Calculated properties

Q: What does LDA give for beta-P4S5 (under +5.4% shear between [100] and [010])?
A: The calculated bandgap energy is 2.0 eV.

Task: estimate the B3LYP result for trigonal YInAlN3 [P3m1] (biaxial ε_∥ = -1%, (0001) plane).
Answer: calculated bandgap energy 3.1 eV

Task: estimate the PBE result for trigonal ordered Ga0.5In0.5P [P3m1].
Answer: calculated bandgap energy 0.8 eV
As measured, Ga0.5In0.5P (phase not stated) has a band gap of 1.8 eV.

Task: estimate the PBEsol result for hexagonal Li6NBi [P-6m2] (using the Li6NSb cell parameters).
Answer: calculated bandgap energy 0.0 eV